Computed values

At the r2SCAN level, ordered Cd0.5Zn0.5O (space group Pna21) (calculated at 300 K) shows a phononic part of the thermal conductivity for heat flow along the crystallographic a axis of 7.7 W m⁻¹ K⁻¹, a b-axis lattice thermal conductivity of 8.2 W m⁻¹ K⁻¹ and a lattice thermal conductivity κ_l in the c direction of 10 W m⁻¹ K⁻¹. At the r2SCAN level, Cu4TiS4 (space group I-42m) (at 300 K) shows a lattice thermal conductivity of 3.6 W m⁻¹ K⁻¹, a phonon thermal conductivity of the isotopically pure crystal of 3.7 W m⁻¹ K⁻¹, a polycrystalline lattice thermal conductivity (100 nm grain size) of 2.0 W m⁻¹ K⁻¹, a phononic thermal diffusivity of 1.7 mm²/s, an isochoric heat capacity per unit volume of 2.18 MJ/(m³ K) and a heat-capacity-weighted anharmonic linewidth (% of frequency) of 3.2. According to r2SCAN+rVV10, β-MoTe2 (calculated at 600 K) (remark: metallic, and in good metals electrons carry most of the heat; the lattice part leaves out scattering by electrons, so may be too high) has a phononic part of the thermal conductivity for heat flow along the crystallographic a axis of 6.2 W m⁻¹ K⁻¹, a b-axis lattice thermal conductivity of 4.6 W m⁻¹ K⁻¹ and a lattice thermal conductivity κ_l in the c direction of 0.47 W m⁻¹ K⁻¹. According to r2SCAN, Al1 P3 Si1 (space group Pnma) (calculated at 300 K) has a phononic part of the thermal conductivity for heat flow along the crystallographic a axis of 13 W m⁻¹ K⁻¹, a b-axis lattice thermal conductivity of 11 W m⁻¹ K⁻¹ and a lattice thermal conductivity κ_l in the c direction of 10 W m⁻¹ K⁻¹. At the r2SCAN+U level, B2 Co1 O6 Si1 (space group R-3) (calculated at 600 K) shows a phononic part of the thermal conductivity for heat flow along the crystallographic a axis of 11 W m⁻¹ K⁻¹, a b-axis lattice thermal conductivity of 11 W m⁻¹ K⁻¹ and a lattice thermal conductivity κ_l in the c direction of 7.3 W m⁻¹ K⁻¹. According to r2SCAN, BaCu2O2 (space group I41/amd) (at 300 K) has a lattice thermal conductivity of 2.9 W m⁻¹ K⁻¹, a phonon thermal conductivity of the isotopically pure crystal of 2.9 W m⁻¹ K⁻¹, a polycrystalline lattice thermal conductivity (100 nm grain size) of 2.2 W m⁻¹ K⁻¹, a phononic thermal diffusivity of 1.3 mm²/s, an isochoric heat capacity per unit volume of 2.16 MJ/(m³ K) and a heat-capacity-weighted anharmonic linewidth (% of frequency) of 4.1. According to r2SCAN+U, Mn4 Nb2 O9 (space group P-3c1) (calculated at 600 K) has a lattice thermal conductivity of 2.3 W m⁻¹ K⁻¹, a phonon thermal conductivity of the isotopically pure crystal of 2.3 W m⁻¹ K⁻¹, a polycrystalline lattice thermal conductivity (100 nm grain size) of 2.1 W m⁻¹ K⁻¹, a phononic thermal diffusivity of 0.71 mm²/s, an isochoric heat capacity per unit volume of 3.32 MJ/(m³ K) and a heat-capacity-weighted anharmonic linewidth (% of frequency) of 7.6. According to r2SCAN, wadsleyite (Mg2SiO4) (calculated at 300 K) has a phononic part of the thermal conductivity for heat flow along the crystallographic a axis of 24 W m⁻¹ K⁻¹, a b-axis lattice thermal conductivity of 19 W m⁻¹ K⁻¹ and a lattice thermal conductivity κ_l in the c direction of 18 W m⁻¹ K⁻¹. When Mg2SiO4 (forsterite, Pnma) is measured, the thermal conductivity is 3.3 W/(m K) (ceramic) and the thermal conductivity is 5.12 W/(m K). At the r2SCAN level, Al3 Pt2 (space group P-3m1) (calculated at 600 K) (remark: metallic, and in good metals electrons carry most of the heat; by r2SCAN, their part is 120 W/(m K) at 300 K; the lattice part leaves out scattering by electrons, so may be too high) shows a phononic part of the thermal conductivity for heat flow along the crystallographic a axis of 4.1 W m⁻¹ K⁻¹, a b-axis lattice thermal conductivity of 4.1 W m⁻¹ K⁻¹ and a lattice thermal conductivity κ_l in the c direction of 4.6 W m⁻¹ K⁻¹. At the r2SCAN+U level, Ba3 Fe2 O9 Ti1 (space group P63mc) (calculated at 600 K) shows a lattice thermal conductivity of 2.0 W m⁻¹ K⁻¹, a phonon thermal conductivity of the isotopically pure crystal of 2.0 W m⁻¹ K⁻¹, a polycrystalline lattice thermal conductivity (100 nm grain size) of 1.8 W m⁻¹ K⁻¹, a phononic thermal diffusivity of 0.66 mm²/s, an isochoric heat capacity per unit volume of 3.00 MJ/(m³ K) and a heat-capacity-weighted anharmonic linewidth (% of frequency) of 6.3. According to r2SCAN+rVV10, Mo1 S1 Te1 (space group R3m) (calculated at 300 K) has a lattice thermal conductivity of 29 W m⁻¹ K⁻¹, a phonon thermal conductivity of the isotopically pure crystal of 33 W m⁻¹ K⁻¹, a polycrystalline lattice thermal conductivity (100 nm grain size) of 13 W m⁻¹ K⁻¹, a phononic thermal diffusivity of 17 mm²/s, an isochoric heat capacity per unit volume of 1.74 MJ/(m³ K) and a heat-capacity-weighted anharmonic linewidth (% of frequency) of 0.30. At the r2SCAN level, Ir1 O7 P2 (space group P-1) (calculated at 300 K) shows a lattice thermal conductivity of 7.2 W m⁻¹ K⁻¹, a phonon thermal conductivity of the isotopically pure crystal of 7.3 W m⁻¹ K⁻¹, a polycrystalline lattice thermal conductivity (100 nm grain size) of 4.6 W m⁻¹ K⁻¹, a phononic thermal diffusivity of 3.5 mm²/s, an isochoric heat capacity per unit volume of 2.06 MJ/(m³ K) and a heat-capacity-weighted anharmonic linewidth (% of frequency) of 1.4. According to r2SCAN+rVV10, P1 Rh1 S4 (space group P-1) (calculated at 600 K) has a phononic part of the thermal conductivity for heat flow along the crystallographic a axis of 11 W m⁻¹ K⁻¹, a b-axis lattice thermal conductivity of 0.69 W m⁻¹ K⁻¹ and a lattice thermal conductivity κ_l in the c direction of 0.89 W m⁻¹ K⁻¹. At the r2SCAN+U level, Ca3 Mn1 O6 Zn1 (space group R-3c) (calculated at 300 K) shows a lattice thermal conductivity of 3.7 W m⁻¹ K⁻¹, a phonon thermal conductivity of the isotopically pure crystal of 3.7 W m⁻¹ K⁻¹, a polycrystalline lattice thermal conductivity (100 nm grain size) of 3.1 W m⁻¹ K⁻¹, a phononic thermal diffusivity of 1.3 mm²/s, an isochoric heat capacity per unit volume of 2.87 MJ/(m³ K) and a heat-capacity-weighted anharmonic linewidth (% of frequency) of 3.2. At the r2SCAN+rVV10 level, Be4 Cd1 Te5 (space group I-4m2) (calculated at 300 K) shows a phononic part of the thermal conductivity for heat flow along the crystallographic a axis of 14 W m⁻¹ K⁻¹, a b-axis lattice thermal conductivity of 14 W m⁻¹ K⁻¹ and a lattice thermal conductivity κ_l in the c direction of 5.2 W m⁻¹ K⁻¹. At the r2SCAN level, O4 Sn1 Zr1 (space group C2/c) (calculated at 600 K) shows a lattice thermal conductivity of 3.5 W m⁻¹ K⁻¹, a phonon thermal conductivity of the isotopically pure crystal of 3.5 W m⁻¹ K⁻¹, a polycrystalline lattice thermal conductivity (100 nm grain size) of 3.0 W m⁻¹ K⁻¹, a phononic thermal diffusivity of 1.1 mm²/s, an isochoric heat capacity per unit volume of 3.33 MJ/(m³ K) and a heat-capacity-weighted anharmonic linewidth (% of frequency) of 5.3. According to r2SCAN+U, Cr4 O9 V2 (space group P-3c1) (calculated at 600 K) has a lattice thermal conductivity of 9.0 W m⁻¹ K⁻¹, a phonon thermal conductivity of the isotopically pure crystal of 9.1 W m⁻¹ K⁻¹, a polycrystalline lattice thermal conductivity (100 nm grain size) of 6.7 W m⁻¹ K⁻¹, a phononic thermal diffusivity of 2.3 mm²/s, an isochoric heat capacity per unit volume of 3.85 MJ/(m³ K) and a heat-capacity-weighted anharmonic linewidth (% of frequency) of 2.0. At the r2SCAN level, Bi2 Ca1 Mn2 (space group P21/m) (calculated at 300 K) shows a phononic part of the thermal conductivity for heat flow along the crystallographic a axis of 1.1 W m⁻¹ K⁻¹, a b-axis lattice thermal conductivity of 1.3 W m⁻¹ K⁻¹ and a lattice thermal conductivity κ_l in the c direction of 1.0 W m⁻¹ K⁻¹. According to r2SCAN, Be1 S2 Zn1 (space group R3m) (calculated at 600 K) has a phononic part of the thermal conductivity for heat flow along the crystallographic a axis of 12 W m⁻¹ K⁻¹, a b-axis lattice thermal conductivity of 12 W m⁻¹ K⁻¹ and a lattice thermal conductivity κ_l in the c direction of 9.4 W m⁻¹ K⁻¹. According to r2SCAN+rVV10, Mo1 S1 Se3 W1 (space group P-6m2) (calculated at 300 K) has a lattice thermal conductivity of 46 W m⁻¹ K⁻¹, a phonon thermal conductivity of the isotopically pure crystal of 53 W m⁻¹ K⁻¹, a polycrystalline lattice thermal conductivity (100 nm grain size) of 17 W m⁻¹ K⁻¹, a phononic thermal diffusivity of 25 mm²/s, an isochoric heat capacity per unit volume of 1.87 MJ/(m³ K) and a heat-capacity-weighted anharmonic linewidth (% of frequency) of 0.24. According to r2SCAN+rVV10, Ca4 Sn1 Te5 (space group I4/mmm) (calculated at 300 K) has a phononic part of the thermal conductivity for heat flow along the crystallographic a axis of 4.3 W m⁻¹ K⁻¹, a b-axis lattice thermal conductivity of 4.3 W m⁻¹ K⁻¹ and a lattice thermal conductivity κ_l in the c direction of 2.4 W m⁻¹ K⁻¹. At the r2SCAN+rVV10 level, Se4 Sn1 Te1 (space group P2/m) (calculated at 600 K) shows a phononic part of the thermal conductivity for heat flow along the crystallographic a axis of 2.4 W m⁻¹ K⁻¹, a b-axis lattice thermal conductivity of 2.8 W m⁻¹ K⁻¹ and a lattice thermal conductivity κ_l in the c direction of 0.78 W m⁻¹ K⁻¹. At the r2SCAN+U level, Mg14 Mn1 O16 Zn1 (space group Pmmm) (calculated at 600 K) shows a lattice thermal conductivity of 12 W m⁻¹ K⁻¹, a phonon thermal conductivity of the isotopically pure crystal of 12 W m⁻¹ K⁻¹, a polycrystalline lattice thermal conductivity (100 nm grain size) of 6.7 W m⁻¹ K⁻¹, a phononic thermal diffusivity of 2.9 mm²/s, an isochoric heat capacity per unit volume of 4.07 MJ/(m³ K) and a heat-capacity-weighted anharmonic linewidth (% of frequency) of 2.7. At the r2SCAN+rVV10 level, As1 Ca2 I1 (space group R-3m) (calculated at 300 K) shows a phononic part of the thermal conductivity for heat flow along the crystallographic a axis of 2.9 W m⁻¹ K⁻¹, a b-axis lattice thermal conductivity of 2.9 W m⁻¹ K⁻¹ and a lattice thermal conductivity κ_l in the c direction of 1.6 W m⁻¹ K⁻¹.